DFT-r2SCAN run on Sn4Pd2Rh (C2/m, No. 12) finished: absorption of a small sphere in water (400 to 700 nm) = 15 μm²/μm³, absorption of a small sphere in water (700 to 1350 nm) = 4.2 μm²/μm³
r2SCAN+rVV10 run on Bi5Ti3Na (P6/mmm, No. 191) finished: absorption of a small sphere in water (400 to 700 nm) = 16 μm²/μm³, absorption of a small sphere in water (700 to 1350 nm) = 6.7 μm²/μm³
DFT-r2SCAN run on TiMo (Pmmn) finished: absorption of a small sphere in water (400 to 700 nm) = 11 μm²/μm³, absorption of a small sphere in water (700 to 1350 nm) = 3.7 μm²/μm³
DFT-r2SCAN run on Zr6Pd7Ga16 (Fm-3m) finished: absorption of a small sphere in water (400 to 700 nm) = 13 μm²/μm³, absorption of a small sphere in water (700 to 1350 nm) = 3.7 μm²/μm³
DFT-r2SCAN run on Ga5InAg6 (C2/m, No. 12) finished: absorption of a small sphere in water (400 to 700 nm) = 7.9 μm²/μm³, absorption of a small sphere in water (700 to 1350 nm) = 2.6 μm²/μm³
DFT-r2SCAN run on Ga12Ni6Sr (R-3m, No. 166) finished: absorption of a small sphere in water (400 to 700 nm) = 12 μm²/μm³, absorption of a small sphere in water (700 to 1350 nm) = 3.3 μm²/μm³
DFT-r2SCAN run on LaRh2In (P63/mmc) finished: absorption of a small sphere in water (400 to 700 nm) = 17 μm²/μm³, absorption of a small sphere in water (700 to 1350 nm) = 5.1 μm²/μm³
DFT-r2SCAN run on AlAu (P2_1/m, No. 11) finished: absorption of a small sphere in water (400 to 700 nm) = 11 μm²/μm³, absorption of a small sphere in water (700 to 1350 nm) = 4.8 μm²/μm³
DFT-r2SCAN run on Sn2NiCa (Cmcm, No. 63) finished: absorption of a small sphere in water (400 to 700 nm) = 15 μm²/μm³, absorption of a small sphere in water (700 to 1350 nm) = 6.9 μm²/μm³
DFT-r2SCAN run on Sc5Pt3 (P63/mcm) finished: absorption of a small sphere in water (400 to 700 nm) = 20 μm²/μm³, absorption of a small sphere in water (700 to 1350 nm) = 4.7 μm²/μm³
DFT-r2SCAN run on ZnTi2N (P6_3/mmc, No. 194) finished: absorption of a small sphere in water (400 to 700 nm) = 15 μm²/μm³, absorption of a small sphere in water (700 to 1350 nm) = 5.0 μm²/μm³
DFT-r2SCAN run on Mg2Ca (Fd-3m, No. 227) finished: absorption of a small sphere in water (400 to 700 nm) = 34 μm²/μm³, absorption of a small sphere in water (700 to 1350 nm) = 2.1 μm²/μm³
DFT-r2SCAN run on BiPt2BaAs (P2_1/m, No. 11) finished: absorption of a small sphere in water (400 to 700 nm) = 22 μm²/μm³, absorption of a small sphere in water (700 to 1350 nm) = 7.5 μm²/μm³
DFT-r2SCAN run on Hf4C2SbP (P-6m2, No. 187) finished: absorption of a small sphere in water (400 to 700 nm) = 18 μm²/μm³, absorption of a small sphere in water (700 to 1350 nm) = 4.7 μm²/μm³
DFT-r2SCAN run on RhScY (P2_1/m, No. 11) finished: absorption of a small sphere in water (400 to 700 nm) = 16 μm²/μm³, absorption of a small sphere in water (700 to 1350 nm) = 6.0 μm²/μm³
DFT-r2SCAN run on Zn2AgSr (R3m, No. 160) finished: absorption of a small sphere in water (400 to 700 nm) = 41 μm²/μm³, absorption of a small sphere in water (700 to 1350 nm) = 4.5 μm²/μm³
DFT-r2SCAN run on MoNi9Ga2 (P4/mmm) finished: absorption of a small sphere in water (400 to 700 nm) = 12 μm²/μm³, absorption of a small sphere in water (700 to 1350 nm) = 2.5 μm²/μm³
DFT-r2SCAN run on In2Ni6Sc3 (Im-3m, No. 229) finished: absorption of a small sphere in water (400 to 700 nm) = 19 μm²/μm³, absorption of a small sphere in water (700 to 1350 nm) = 3.5 μm²/μm³
DFT-r2SCAN run on Mo4Ta3Ti (P4/mmm, No. 123) finished: absorption of a small sphere in water (400 to 700 nm) = 14 μm²/μm³, absorption of a small sphere in water (700 to 1350 nm) = 4.1 μm²/μm³
DFT-r2SCAN run on Ga3Ir (Cmcm, No. 63) finished: absorption of a small sphere in water (400 to 700 nm) = 12 μm²/μm³, absorption of a small sphere in water (700 to 1350 nm) = 4.8 μm²/μm³
DFT-r2SCAN run on TaNb6Pt (Amm2) finished: absorption of a small sphere in water (400 to 700 nm) = 13 μm²/μm³, absorption of a small sphere in water (700 to 1350 nm) = 2.6 μm²/μm³
DFT-r2SCAN run on Ag5Bi (Cmmm) finished: absorption of a small sphere in water (400 to 700 nm) = 19 μm²/μm³, absorption of a small sphere in water (700 to 1350 nm) = 3.5 μm²/μm³
DFT-r2SCAN run on Ni2La3B2N3 (I4/mmm, No. 139) finished: absorption of a small sphere in water (400 to 700 nm) = 15 μm²/μm³, absorption of a small sphere in water (700 to 1350 nm) = 16 μm²/μm³
DFT-r2SCAN run on Ag2Pd3Sr (P6/mmm, No. 191) finished: absorption of a small sphere in water (400 to 700 nm) = 21 μm²/μm³, absorption of a small sphere in water (700 to 1350 nm) = 5.0 μm²/μm³